DFT results

The (110) face of orthorhombic Sr-Pd compound Sr$_{2}$Pd$_{3}$ (Cmce) (9.7 Å thin film) was studied in HSE06, where its computed band gap E$_{g}$ equals 0.00 eV.